crystal  system  functional  d_min(Co–Si) [Å]  longest Co-Si bond distance [Å]  interatomic distance of the Co-Al bond (substrate to adsorbate) [Å]
bare CoSi2(111), ending in a Si-Co-Si trilayer  surface Co atom (bonded to 7 Si, and to Al of the adsorbate; 0.6 Å below the adsorbate-free surface's top heavy atom) beside intact adsorbed AlCl3, coverage 0.91 per nm²  r²SCAN+rVV10  2.25  2.37  2.36